DFT results

Formula & Symmetry & Theory & Density of states within about 0.2 eV of the Fermi level [states/eV per atom] & Largest spin moment on one atom [μB] & Largest orbital moment on one atom, in size [μB] \\
\hline
Ti$_{3}$Mn$_{2}$Fe & No. 123 & optB88-vdW+SOC & 0.868 & 0.572 & 0.014 \\